- Al4 Cr1 Hf1 (Pmma), neutral vacant chromium site (Va_Cr), supercell size: 24 atoms: r2SCAN+rVV10 DOS near EF (about ±0.4 eV) 0.464 states/eV per atom, near-EF spin polarization -6.70 %, total spin moment per cell 6.587 μB, largest atomic spin magnetic moment 2.313 μB
- TaW3S7Te (P1): r2SCAN (remark: doubtful) DOS near EF (about ±0.4 eV) 0.253 states/eV per atom
- ordered SnSe1.5Te0.5 (Pm), antimony replacing tin (Sb_Sn) (next to 5 Se and 1 Te), 1 of 8 replaced: rVV10 (remark: doubtful: it relaxed to a cell whose proportions differ from the given one's by over 8%) DOS near EF (about ±0.4 eV) 0.459 states/eV per atom
- Ag6 Cu2 Ti1 (Immm): HSEsol (remark: doubtful: the run may have ended in a false, metastable or unconverged electronic or spin state) DOS near EF (about ±0.4 eV) 0.374 states/eV per atom, near-EF spin polarization 19.44 %, largest atomic spin magnetic moment 1.394 μB
- Ba1 Ge1 Ni2 (P6_3/mmc), arsenic replacing germanium (As_Ge), 1 of 8 replaced: HSE06 DOS near EF (about ±0.4 eV) 0.509 states/eV per atom
- tetragonal perovskite SrNbO3 (I4/mcm), neutral vacant oxygen site (Va_O) (6-fold site), supercell size: 40 atoms: PBEsol DOS near EF (about ±0.4 eV) 0.294 states/eV per atom
- Au1 Hf4 Ir1 (P4/mmm): HSE12 DOS near EF (about ±0.4 eV) 0.341 states/eV per atom
- Co1 Ge1 Mn1 (P6_3/mmc), iridium replacing germanium (Ir_Ge), 1 of 12 replaced: HSE06 DOS near EF (about ±0.4 eV) 0.319 states/eV per atom, near-EF spin polarization -1.76 %, total spin moment per cell 54.9 μB, largest atomic spin magnetic moment 3.781 μB
- Ca2 Cu3 Ga4 In1 (P-4m2), lead replacing indium (Pb_In), 1 of 4 replaced: PBEsol DOS near EF (about ±0.4 eV) 0.376 states/eV per atom
- Al2 C4 W3 Zr3 (P-3m1), neutral carbon on the aluminum site (C_Al), supercell size: 48 atoms: r2SCAN DOS near EF (about ±0.4 eV) 0.375 states/eV per atom
- MgVRu2 (P4/mmm): HSEsol DOS near EF (about ±0.4 eV) 0.522 states/eV per atom
- Hf1 S1 Te1, two-dimensional (2D) nanosheet: WC DOS near EF (about ±0.4 eV) 0.177 states/eV per atom
- Ag1 Ba2 Ga4 Ge3 (P-4m2), neutral gallium on the germanium site (Ga_Ge) (5-fold site), supercell size: 30 atoms: HSE06 DOS near EF (about ±0.4 eV) 0.286 states/eV per atom
- B3 Co1 W3 (Cmcm), neutral native boron interstitial (B_i), supercell size: 42 atoms: PBEsol DOS near EF (about ±0.4 eV) 0.388 states/eV per atom
- full-Heusler CrCo2Ge, neutral vacant chromium site (Va_Cr), supercell size: 32 atoms: PBEsol DOS near EF (about ±0.4 eV) 0.832 states/eV per atom, near-EF spin polarization 74.32 %, total spin moment per cell 26.01 μB, largest atomic spin magnetic moment 1.875 μB
- Ge1 Ir3 (I4/mcm), ruthenium replacing iridium (Ru_Ir) (12-fold site), Ru doping level: 16.7%: optB88-vdW DOS near EF (about ±0.4 eV) 0.928 states/eV per atom